| Formula | Symmetry | System | Method | Remark | Energy of substitution [eV] |
|---|---|---|---|---|---|
| diamond (C) | - | point defect Be$_{C}$, 1/54 substitution | r2SCAN meta-GGA | - | 5.01 |
| FeIr$_3$ | #123 | point defect Mg$_{Ir}$ (site 1 of 2), 1/24 substitution | HSE06 hybrid DFT | - | -0.12 |
| Sc5HfCu4 | P4/mmm | Nb substituting for Hf, 1 in 4 | r2SCAN meta-GGA | - | 0.21 |
| Cs$_4$Au$_2$AsBi | #38 | point defect Ge$_{Bi}$, 1/4 substitution | SevenNet-l3i5 (machine-learned potential) | - | 1.01 |
| Sr$_2$SnO$_4$ | #64 | point defect Ti$_{Sn}$, 1/4 substitution | r²SCAN+rVV10 | - | -4.78 |
| D019 MoIr$_3$ | - | point defect Ca$_{Ir}$, 1/18 substitution | vdW-DF3-opt1 | doubtful: it includes the strain energy of another functional's geometry | 2.39 |
| TaS2 | R-3m | O substituting for S (site 1 of 2), 1 in 16 | r²SCAN+D3(BJ) | - | -1.66 |
| Rb2SrCdAs2 | P-4m2 | Li substituting for Cd, 1 in 4 | DFT (PBEsol) | - | 0.56 |
| ReO$_2$F$_3$ | #14 | point defect N$_{O}$ (site 2 of 2), 1/16 substitution | r²SCAN+rVV10 | - | 4.53 |
| FeNiB | #62 | point defect O$_{B}$, 1/8 substitution | r²SCAN+rVV10 | - | 0.60 |
| La2BiSbTe2 | P-4m2 | Mn substituting for Bi, 1 in 4 | SevenNet-0 (machine-learned potential) | - | 1.33 |
| Y$_5$ZrN$_6$ | #12 | point defect B$_{N}$ (site 1 of 2), 1/18 substitution | optPBE-vdW | - | 4.55 |
| MgIn$_2$SnAs$_4$ | #121 | point defect Ge$_{In}$, 1/10 substitution | BEEF-vdW | - | 0.93 |
| Cu$_2$ZnSiS$_4$ | #31 | point defect Sn$_{Zn}$, 1/4 substitution | DFT-LDA | doubtful: it includes the strain energy of another functional's geometry | 1.53 |
| Co$_2$Zr$_3$Si$_4$ | #12 | point defect Hf$_{Zr}$ (13-fold site), 1/9 substitution | vdW-DF2 | - | 0.16 |
| HfSn$_2$Se$_6$ | #148 | point defect P$_{Se}$, 1/24 substitution | rVV10 | - | 1.51 |